{"formula": "B2 MnZn", "sg": "Pm-3m", "case": "(100) surface, ending in Mn over Zn and, on the other side, ending in Zn over Mn", "xc": "r²SCAN", "mean surface energy [J/m²]": 1.66, "mean tensile surface stress averaged over directions [N/m]": 2.1}
{"formula": "ordered Mg₀.₅Cd₀.₅Te", "sg": "No. 31", "case": "Cdᵢ defect", "xc": "r2SCAN+rVV10 with HSE06 band edges", "remark": "further charges may be stable", "zero phonon line (hole capture at charge 0) [eV]": 1.34, "relaxation energy (hole capture at charge 0) [eV]": 0.32, "mean phonon energy (hole capture at charge 0) [meV]": 21, "lower bound on the Huang Rhys factor (hole capture at charge 0)": 14.9, "classical barrier to nonradiative capture (hole capture at charge 0) [eV]": 0.84, "emission peak if radiative (hole capture at charge 0) [eV]": 1.03}
{"formula": "lithium tantalum oxide (LiTa₃O₈)", "sg": "No. 15", "case": "Li–Ta antisite pair, charge: 0", "xc": "r²SCAN", "energy to exchange two nearby atoms [eV]": 2.02}
{"formula": "dolomite (CaMg(CO₃)₂)", "case": "Co_Mg defect", "xc": "r2SCAN with HSE06 band edges", "unpaired electrons (charge +2)": 1, "unpaired electrons (charge +1)": 0.00, "unpaired electrons (charge 0)": 3, "unpaired electrons (charge -1)": 2}